DFT results

formula  space group  theory  density [g/cc]  formation energy ΔE$_{cp}$ relative to the most competing phases [meV per atom]  atomisation energy per atom [eV atom⁻¹]
LuCu$_2$ScS$_4$  P3m1, #156  r²SCAN  5.26  4  5.02